Formula & Symmetry & Case & Theory & Remark & Substitution energy [eV] \\
\hline
HfSnS2Te2 & P-3m1 & I substituting for S, 1 in 8 & r2SCAN+rVV10 & doubtful: it includes the strain energy of another functional's geometry & 0.47 \\
ordered GeS0.125Se0.875 & Pm, No. 6 & Br_Se (site 3 of 5), substituted fraction x = 1/14 & r²SCAN & doubtful: it includes the strain energy of another functional's geometry & 0.81 \\